We ran r2SCAN molecular dynamics on a recoiling Si atom in Si in Fd-3m (bonded to 4 Si, 144-atom cell at 0 K, kicked about 3° off [311], 32° from pointing at a bonded neighbour, on a line that passes 1.2 Å from the Si atom 2.0 Å ahead, one trajectory after a recoil of 11.9 eV) (remark: from the last frame, without relaxing) and found that its total number of atoms left in interstitial, off-lattice or antisite positions is 1, its number of same-species replacements is 0.00 and its final PKA displacement is 2.0 Å.
When the S primary knock-on atom (PKA) in MoS2 (polytype 2H, knock-on atom with 3 bonds to Mo, 150-atom box at 0 K, r2SCAN+rVV10 cell parameters, knock-on direction roughly 3° from [000-1] and 128° away from heading toward a bonded neighbor, Mo atom 4.7 Å ahead lying 0.2 Å off the launch axis, initial kinetic energy 8.29 eV, one simulation) is calculated with r2SCAN molecular dynamics, the total number of atoms left in interstitial, off-lattice or antisite positions is 2, the number of same-species replacements is 0.00 and the final PKA displacement is 2.2 Å.